{"compound": "Ag2F3", "space_group": "R-3c", "method": "r2SCAN meta-GGA", "density [g/cc]": 5.961, "average nearest-neighbor distance ⟨d_NN⟩ [Å]": 2.279, "a-axis length [Å]": 5.614, "lattice constant c [Å]": 16.70, "⟨d_NN⟩ (F site, 4-fold coordination) [Å]": 2.318}
{"compound": "19H-SiC", "space_group": "P3m1", "method": "r2SCAN meta-GGA", "electron effective mass [m₀]": 0.40, "lab value": "SiC (phase not stated): electron mass 0.6 m_e"}
{"compound": "In2BP3", "space_group": "P3m1", "method": "MACE-MPA-0 (machine-learned potential)", "c44 [GPa]": 21.76, "VRH Poisson's ratio": 0.371, "H_V (empirical estimate) [GPa]": 3.043, "v_L (polycrystal) [km s⁻¹]": 4.802, "transverse acoustic velocity v_T in polycrystalline form [km s⁻¹]": 2.173, "θ_D from elastic constants [K]": 261.9}
{"compound": "Hg2STe", "space_group": "P3m1", "system": "-2% [0001] uniaxial strain", "method": "DFT (PBEsol)", "frequency of the lowest Γ-point optical mode (negative values denote imaginary frequencies) [1/cm]": 13.89}
{"compound": "Cd4S3Se", "space_group": "P-43m", "system": "-2% [110] uniaxial strain", "method": "DFT (PBE)", "density [g/cc]": 4.838, "average nearest-neighbor distance ⟨d_NN⟩ [Å]": 2.581, "minimum first-shell coordination distance d_min of Cd [Å]": 2.570, "longest Cd bond length in the first coordination shell [Å]": 2.657, "average strain perpendicular to the loading direction [%]": 0.687}
{"compound": "ZnCdIn4Se8", "space_group": "C2", "system": "uniaxial ε_[001] = +1%, ε_⊥ = 0", "method": "DFT (PBEsol)", "hole eff. mass (directional harmonic avg.) [m₀]": 0.234, "strain energy [meV/atom]": 0.408, "σ_uniaxial (tensile > 0) [GPa]": 0.588}
{"compound": "CrH2", "space_group": "Fm-3m", "method": "r2SCAN meta-GGA", "remark": "not the ground state; doubtful", "v_L (polycrystal) [km s⁻¹]": 6.309, "transverse acoustic velocity v_T in polycrystalline form [km s⁻¹]": 3.858, "θ_D from elastic constants [K]": 666.8}
{"compound": "Cu3P", "space_group": "P-3m1", "method": "DFT (PBEsol)", "N(E) within ~0.2 eV of E_F [states/eV per atom]": 0.253}